Calculated properties

DFT (PBEsol) gives Sr5Ca3Ru2N8 (P1) an atomic volume of 16 Å³/atom.
HSE06 hybrid DFT predicts that MgAuO2 (C2/m) has a formation enthalpy of -1.1 eV atom⁻¹.